DFT results

| Compound | Space group | Case | Method | Remark | Result | experiment |
|---|---|---|---|---|---|---|
| Co2HfGe | #123 | - | RPBE | - | calculated E_g 0.00 eV | - |
| NbTaC | #156 | - | vdW-DF-cx | doubtful: it includes the strain energy of another functional's geometry | heat of formation -0.63 eV atom⁻¹ | - |
| WTaN | #156 | 3 + 3 superlattice | GGA-PBEsol | - | V/N 12.6 Å^3/atom | - |
| WCs2Br6 | #225 | - | r²SCAN | - | heat of formation -1.35 eV atom⁻¹ | formation enthalpy -1132 kJ/mol (single crystal, 298 K) |
| ZrSeTe | - | two-dimensional crystal | GGA-PBEsol | - | calculated E_g 0.00 eV | - |
| Sn2SSe | R-3m | - | GGA-PBEsol | - | heat of formation -0.45 eV atom⁻¹ | - |
| K4Cl2IBr | #13 | 2 + 2 superlattice | MACE-MPA-0 (machine-learned potential) | - | Hill shear modulus 7.22 GPa; polycrystalline Young's modulus (Hill) 18.71 GPa; polycrystalline Poisson's ratio ν (Hill average) 0.296; isotropic aggregate V_P 3.199 km/s; transverse sound velocity v_t of the polycrystalline aggregate 1.723 km/s; Debye temperature Θ_D from the average sound velocity 171.8 K | - |
| Al2Ni2RuCuTi2 | #99 | 1 + 1 superlattice | GGA-PBE | - | V/N 13.6 Å^3/atom | - |
| Bi2S3 | - | sheet, two layers, parallel, S over S | r2SCAN+D3(BJ) | - | E_vac − E_VBM 6.52 eV | - |
| VS2 | - | two-dimensional crystal, two layers, turned 180°, S over S | DFT-LDA | - | density of electronic states g(E) within roughly 0.2 eV on either side of the Fermi level 0.912 states/eV per atom; max. atomic spin moment m_s 0.003 μ_B | - |
| Ta2SiS2 | - | two-dimensional crystal, two layers, parallel, S over S | DFT-LDA | - | density of electronic states g(E) within roughly 0.2 eV on either side of the Fermi level 0.365 states/eV per atom | - |
| CdSeO4 | Cmcm | - | GGA-PBE | - | V/N 15.3 Å^3/atom | - |
| W2Nb | #69 | - | MACE-MPA-0 (machine-learned potential) | - | V/N 16.7 Å^3/atom | - |
| RuTiBa2O6 | #123 | - | GGA-PBEsol | doubtful: it includes the strain energy of another functional's geometry | heat of formation -2.54 eV atom⁻¹ | - |
| ReWNb | #67 | 2 + 2 superlattice | TPSS | - | density of electronic states g(E) within roughly 0.4 eV on either side of the Fermi level 0.589 states/eV per atom | - |
| V2MoHfO8 | #21 | 1 + 1 superlattice | GGA-PBEsol | - | V/N 12.0 Å^3/atom | - |